crystal, space group, functional, result
ScMn2BC, "Cmcm, #63", r2SCAN meta-GGA, heat of formation -0.41 eV per atom
ZrRuAl2, "P4/mmm, #123", r2SCAN meta-GGA, zirconium 4d occupation number per atom 3.2; band center ε_4d − EF of occupied Zr states -1.58 eV; ruthenium 4d occupation number per atom 7.7; band center ε_4d − EF of occupied Ru states -2.41 eV; aluminum 3p occupation number per atom 2.1; band center ε_3p − EF of occupied Al states -3.29 eV
Pd4CuZn3, I4/mmm, r2SCAN meta-GGA, (ρλ)_max (worst transport axis) 15.9 ×10⁻¹⁶ Ω m²
SrNiC, "P4/nmm, #129", r²SCAN+rVV10, interband contribution to ε2 at 3 eV 5.7; interband contribution to ε2 at 5 eV 3.1